rhombohedral Cd5Hg2Se7 in No. 160 was studied in PET-MAD-S 1.6 (machine-learned potential), where its ΔEf equals -0.62 eV/atom.
Within SOGGA11, monoclinic Cl2H8N4Zn in No. 12 (remark: doubtful: it relaxed to a cell whose proportions differ from the given one's by over 8%) is found to have a ΔEf of -0.20 eV/atom.
Within DFT-PBEsol, tetragonal Al4Ni3Ru2Ti in No. 99 is found to have a ΔEf of -0.67 eV/atom.
Within TM, cubic AlCrFeRu in No. 216 is found to have a ΔEf of -0.21 eV/atom.